Computed values

We ran transition-state theory on rev-vdW-DF2//r2SCAN+rVV10 on (1-ethyl-1,4-cyclohexadiene)(ethylbenzene)ruthenium adsorbed on a full inhibitor layer of trimethoxy(propyl)silane (bound by Si(nPr)(OMe)3 → SiC5H13O2* + CH3O*; 1.7 per nm²), less one molecule per cell, on TiN (100), bare (1.78 nm² periodic slab, gas held at 10 Pa) (remark: not checked against measurements; with estimated vibrations) and found that its log10 of the equilibrium fractional coverage by the intact molecule, ignoring reactions (250 °C) is -7.0.
We ran ωB97M-V//r2SCAN+rVV10 on the reaction O-H* + MoO2Cl2 → O-MoOCl2(OH)* on 4H-SiC(0001) with each outermost Si atom capped by a single OH (surface cell area 0.98 nm²) (remark: not checked against measurements; on the hexagonally stacked one of this polytype's two terraces) and found that its reaction energy (from the separated reactants to the adsorbed products) is -0.01 eV.
We ran transition-state theory with Eckart tunneling on ωB97M-V//ωB97X-D3(BJ) on the gas-phase addition MoO2I2 + H2 → MoH(O)(OH)I2 (remark: not checked against measurements; may be far slower at low pressure) and found that its log10 of the reaction probability per collision (100 °C, high-pressure limit) is -26.2, its log10 of the reaction probability per collision (200 °C, high-pressure limit) is -21.7, its log10 of the reaction probability per collision (300 °C, high-pressure limit) is -18.6 and its log10 of the reaction probability per collision (400 °C, high-pressure limit) is -16.3.
We ran B2GP-PLYP-D3(BJ)//ωB97X-D3(BJ) on the gas-phase EI fragmentation pathway Y(NH2)2 + e⁻ → [Y(NH2)]⁺ + NH2 + 2e⁻ (remark: not checked against measurements) and found that its thermochemical threshold energy at 0 K is 9.66 eV.
We ran r2SCAN on As on C's site next to interstitial H in C in Fd-3m (charge 0, C3v symmetry, local vibrational mode: the highest of 2, mainly a stretch of As-H) and found that its share of the mode's kinetic energy (on the defect's H) is 0.99 and its angle of the motion from a ⟨111⟩ direction (for the defect's H) is 1 degrees.
We ran r2SCAN on an O vacancy occupied by two H in amorphous In-Ga-Zn oxide with In:Ga:Zn = 3:1:2 (remark: a learned potential made the glass; not checked against measurements) and found that its standard deviation over sites of the reaction energy per H of filling the vacancy from H2 gas (charge 0 when empty and 0 when filled, Fermi level at the conduction band minimum) is 0.21 eV and its standard deviation over sites of the reaction energy per H of filling the vacancy from H2 gas (charge +2 when empty and 0 when filled, Fermi level at the conduction band minimum) is 0.21 eV.
We ran BEEF-vdW on rev-vdW-DF2 geometries on an ordered monolayer of the aminosilane C22H49NSi (O-H* + R-SiMe2(NMe2) → O-SiMe2R* + HNMe2, R = octadecyl) on (0001)-oriented alpha-quartz SiO2 substrate with 9.7 geminal surface hydroxyls per nm² (packing density 1.95 molecules/nm², 2 per supercell) (remark: not checked against measurements) and found that its reaction energy per molecule (from the uncoated surface and the gas, negative if favourable) is -1.67 eV.
We ran r2SCAN on H interstitial near the amorphous SiO2/amorphous InGaZnO4 interface (on the a-SiO2 side, 0.3 Å from interface 2, bonds: 1 O at charge +1, 1 In and 1 Zn at charge -1) (remark: one site in one model; shallow levels aren't counted; its depth differs with its charge) and found that its stable charge across the gap of amorphous InGaZnO4 is 1 e.